At the r2SCAN meta-GGA level, the (100) face of CaRh₂Si₂ (I4/mmm) (film 8.1 angstroms in thickness) shows a mean nearest-neighbour (NN) spacing of 2.494 Å, a film thickness (nucleus to nucleus) of 6.218 Å and a min. internuclear distance of 2.332 Å.
According to r2SCAN meta-GGA, the (100) face of Li₂InSbSe₄ (I-4m2) (film 13.9 angstroms in thickness) has a mean nearest-neighbour (NN) spacing of 2.697 Å, a film thickness (nucleus to nucleus) of 11.68 Å and a min. internuclear distance of 2.607 Å.
At the r2SCAN meta-GGA level, the (110) surface of Sc2IrAg (Fm-3m) (4.6 Å film) shows a mean nearest-neighbour (NN) spacing of 2.652 Å, a film thickness (nucleus to nucleus) of 2.449 Å and a min. internuclear distance of 2.581 Å.
According to GGA-PBEsol, the (110) face of BiTeS (C2/m) (film 16.4 angstroms in thickness) has a mean nearest-neighbour (NN) spacing of 2.728 Å, a film thickness (nucleus to nucleus) of 14.84 Å and a min. internuclear distance of 2.543 Å.
At the r2SCAN meta-GGA level, the (11-20) face of NbCoGe (P6₃mc) (film 6.0 angstroms in thickness) shows a mean nearest-neighbour (NN) spacing of 2.421 Å, a film thickness (nucleus to nucleus) of 4.263 Å and a min. internuclear distance of 2.385 Å.
At the HSE06 hybrid DFT level, the (010) face of CaBiS₂Br (C2/m) (film 4.0 angstroms in thickness) shows a mean nearest-neighbour (NN) spacing of 2.624 Å, a film thickness (nucleus to nucleus) of 3.113 Å and a min. internuclear distance of 2.510 Å.
At the GGA-PBEsol level, the (110) face of BaB₆ (Pm-3m) (film 6.0 angstroms in thickness) shows a mean nearest-neighbour (NN) spacing of 1.867 Å, a film thickness (nucleus to nucleus) of 4.605 Å and a min. internuclear distance of 1.607 Å.
At the HSE06 hybrid DFT level, the (110) surface of LaTaO4 (Cmc21) (11.4 Å film) shows a mean nearest-neighbour (NN) spacing of 1.983 Å, a film thickness (nucleus to nucleus) of 10.69 Å and a min. internuclear distance of 1.826 Å.
According to r2SCAN meta-GGA, the (101) face of MgV₂Ir₃ (P4/mmm) (film 8.2 angstroms in thickness) has a mean nearest-neighbour (NN) spacing of 2.470 Å, a film thickness (nucleus to nucleus) of 6.843 Å and a min. internuclear distance of 2.284 Å.
According to GGA-PBEsol, a slab model of the (010) surface of TaIr₂ (about 12 Å thick, with rhodium in place of the outermost iridium) has a mean nearest-neighbour (NN) spacing of 2.693 Å, a vertical height h between the lowest and highest atoms of 9.802 Å and a nearest-neighbour distance from a substitution site to the rest of the slab of 2.712 Å.
According to GGA-PBEsol, the (010) face of ZrMnGe (Pnma) (film 3.7 angstroms in thickness) has a mean nearest-neighbour (NN) spacing of 2.568 Å, a film thickness (nucleus to nucleus) of 2.270 Å and a min. internuclear distance of 2.532 Å.
At the r2SCAN+D3(BJ) level, a sheet of Sn2S3Se (Cm) (2 layers) shows a mean nearest-neighbour (NN) spacing of 2.592 Å, a vertical height h between the lowest and highest atoms of 9.132 Å and an average interlayer distance d of 6.055 Å.
According to r2SCAN meta-GGA, the (001) face of VW₂ (I4/mmm) (film 18.5 angstroms in thickness) has a mean nearest-neighbour (NN) spacing of 2.642 Å, a film thickness (nucleus to nucleus) of 16.65 Å and a min. internuclear distance of 2.571 Å.
At the r2SCAN meta-GGA level, the (11-20) face of FrCrSe₂ (R-3m) (film 3.9 angstroms in thickness) shows a mean nearest-neighbour (NN) spacing of 2.766 Å, a film thickness (nucleus to nucleus) of 3.242 Å and a min. internuclear distance of 2.437 Å.
At the GGA-PBEsol level, the (101) surface of FeSn4 (P4/mcc) (6.4 Å film) shows a mean nearest-neighbour (NN) spacing of 2.520 Å, a film thickness (nucleus to nucleus) of 5.078 Å and a min. internuclear distance of 2.459 Å.
According to GGA-PBEsol, the (100) surface of SrPd2InSn (P4/nmm) (4.7 Å film) has a mean nearest-neighbour (NN) spacing of 2.740 Å, a film thickness (nucleus to nucleus) of 3.429 Å and a min. internuclear distance of 2.643 Å.
At the HSE06 hybrid DFT level, the (10-10) face of SrTe (P6₃/mmc) (film 15.9 angstroms in thickness) shows a mean nearest-neighbour (NN) spacing of 3.303 Å, a film thickness (nucleus to nucleus) of 14.42 Å and a min. internuclear distance of 3.241 Å.
According to GGA-PBEsol, a slab model of the (110) surface of Pt₃Ag₇ (thickness ≈ 9 Å, indexed as {111} in the underlying cubic cell, Cu substituted for the outermost Ag) has a mean nearest-neighbour (NN) spacing of 2.547 Å, a vertical height h between the lowest and highest atoms of 6.663 Å and a nearest-neighbour distance from a substitution site to the rest of the slab of 2.509 Å.
According to r2SCAN meta-GGA, the (11-20) face of Ru₃Ir₂Ni (P3m1) (film 6.7 angstroms in thickness) has a mean nearest-neighbour (NN) spacing of 2.519 Å, a film thickness (nucleus to nucleus) of 5.201 Å and a min. internuclear distance of 2.386 Å.
According to r2SCAN meta-GGA, the (110) face of Sc₃Ni₂Ga (P4/mmm) (film 6.7 angstroms in thickness) has a mean nearest-neighbour (NN) spacing of 2.662 Å, a film thickness (nucleus to nucleus) of 4.699 Å and a min. internuclear distance of 2.492 Å.
According to GGA-PBEsol, the (010) face of PdSeI₂ (P-1) (film 6.3 angstroms in thickness) has a mean nearest-neighbour (NN) spacing of 2.539 Å, a film thickness (nucleus to nucleus) of 5.744 Å and a min. internuclear distance of 2.419 Å.
According to r2SCAN meta-GGA, the (100) face of In₈Al (I4/mmm) (film 15.2 angstroms in thickness) has a mean nearest-neighbour (NN) spacing of 3.144 Å, a film thickness (nucleus to nucleus) of 13.18 Å and a min. internuclear distance of 3.012 Å.
According to r2SCAN meta-GGA, the (110) face of Zr₄MnRh₃ (P4/mmm) (film 11.4 angstroms in thickness) has a mean nearest-neighbour (NN) spacing of 2.725 Å, a film thickness (nucleus to nucleus) of 9.586 Å and a min. internuclear distance of 2.621 Å.
According to GGA-PBEsol, the (101) face of Zr₂TiGa₂ (P4/mbm) (film 5.0 angstroms in thickness) has a mean nearest-neighbour (NN) spacing of 2.682 Å, a film thickness (nucleus to nucleus) of 3.915 Å and a min. internuclear distance of 2.598 Å.
According to GGA-PBEsol, a (100) film of Sr4Sb2N (about 10 Å thick (on the ordered crystal's own axes), with As for the outermost Sb) has a mean nearest-neighbour (NN) spacing of 2.788 Å, a vertical height h between the lowest and highest atoms of 7.820 Å and a nearest-neighbour distance from a substitution site to the rest of the slab of 3.099 Å.
According to r2SCAN meta-GGA, the (110) surface of TiTa2Mo3 (P4/mmm) (6.7 Å film) has a mean nearest-neighbour (NN) spacing of 2.734 Å, a film thickness (nucleus to nucleus) of 4.519 Å and a min. internuclear distance of 2.685 Å.
At the GGA-PBEsol level, a slab model of the (010) surface of V₃WRu₂ (thickness ≈ 13 Å, indexed as {110} in the underlying cubic cell, Mn substituted for the outermost Ru) shows a mean nearest-neighbour (NN) spacing of 2.484 Å, a vertical height h between the lowest and highest atoms of 10.50 Å and a nearest-neighbour distance from a substitution site to the rest of the slab of 2.266 Å.
According to r2SCAN meta-GGA, the (110) surface of PdCu2Al (F-43m) (8.3 Å film) has a mean nearest-neighbour (NN) spacing of 2.521 Å, a film thickness (nucleus to nucleus) of 6.286 Å and a min. internuclear distance of 2.499 Å.
At the GGA-PBEsol level, a (110) film of CdO (about 11 Å thick, with Hg for the outermost Cd) shows a mean nearest-neighbour (NN) spacing of 2.207 Å, a vertical height h between the lowest and highest atoms of 8.795 Å and a nearest-neighbour distance from a substitution site to the rest of the slab of 2.350 Å.
According to HSE06 hybrid DFT, the (010) face of SnTaNbO₆ (Cm) (film 3.8 angstroms in thickness) has a mean nearest-neighbour (NN) spacing of 1.853 Å, a film thickness (nucleus to nucleus) of 3.329 Å and a min. internuclear distance of 1.783 Å.
At the GGA-PBEsol level, a slab model of the (100) surface of KAgF₅ (slab thickness of about 13 Å, indexed in the ordered cell, F atoms nearest the surface replaced with Br) shows a mean nearest-neighbour (NN) spacing of 2.104 Å, a vertical height h between the lowest and highest atoms of 13.56 Å and a nearest-neighbour distance from a substitution site to the rest of the slab of 2.400 Å.
At the HSE06 hybrid DFT level, the (11-20) face of Pb₃Sn₂Se₄Te (R3m) (film 8.6 angstroms in thickness) shows a mean nearest-neighbour (NN) spacing of 2.830 Å, a film thickness (nucleus to nucleus) of 6.981 Å and a min. internuclear distance of 2.728 Å.